Calculated properties

Formula; Symmetry; Method; Unscreened intraband plasma energy [eV]; Minimum unscreened plasma energy over polarizations [eV]; Lowest plasmon frequency [eV]; Fraction of incident sunlight absorbed by an opaque specimen [%]; Visible light transmittance of a 10 nm film [%]; Hyperbolic bandwidth [eV]
tetragonal BaCuBiSb (barium copper bismuth antimonide); #129; r2SCAN+rVV10; 5.20; 1.16; 11.84; 44; 60; 0.83